Simulation summary

HSE06 (relaxed in HSE06) predicts that oxygen interstitial in melt-quenched amorphous InGaZnO4 (3 K/ps) (at a site where it rests at charge 0 as a peroxide ion, with O bonded to Zn at 2.08 Å, Ga at 2.20 Å, Zn at 2.21 Å, and O bonded to Ga at 1.93 Å, In at 2.20 Å) (remark: a learned potential made the glass; not checked against measurements, and a related check on crystals missed; one site in one model; includes a lasting rearrangement of the glass) has an effective Hubbard correlation energy U of the defect of -0.63 eV.

HSE predicts that interstitial O near the interface of amorphous ZrO2 on amorphous Al2O3 (4.3 Å into the amorphous ZrO2 from interface 1, bonded to 1 O + 2 Zr at charge +2, bonded to 3 Zr at charge -2) (remark: one site in one model; includes a wider rearrangement of the stack; the defect moves or rebonds away from this site; its depth differs with its charge; this method missed its lab check) has an effective electron correlation energy, U_eff, of the defect in charge state +1 of -0.05 eV.

HISS predicts that interstitial O in amorphous In-Zn-O with an In/Zn atomic ratio of 5/1 (at a site where it rests at charge 0 as a peroxide ion, with O bonded to In at 2.26 Å, In at 2.33 Å, and O bonded to Zn at 2.06 Å, In at 2.29 Å, In at 2.36 Å) (remark: a learned potential made the glass; not checked against measurements, and a related check on crystals missed; a single hole may be bound too weakly; one site in one model; includes a lasting rearrangement of the glass; a lower form of another sort isn't counted) has an effective Hubbard correlation energy U of the defect of -1.09 eV.

HISS predicts that interstitial H near the interface of nitrided SiO2 on Si(110) (9.4 Å into the Si from interface 1, bonded to 2 Si at charge +1, bonded to 1 Si at charge -1) (remark: one site in one model; its depth differs with its charge; the same calculation in HSE06 missed its lab check) has an effective electron correlation energy, U_eff, of the defect in charge state 0 of -0.19 eV.